Simulation summary

Within rVV10, substitutional P on the S site (site 1 of 6) in HfZrTiS6 [No. 156] (substitution level 1/24) (remark: doubtful) is found to have a net spin magnetic moment per cell of 0.333 μ_B and a largest local magnetic moment (spin contribution) of 0.071 μ_B.
TaNb2Si5Ge [No. 1] was studied in GGA-PBEsol, where its V/N equals 14.6 Å^3/atom.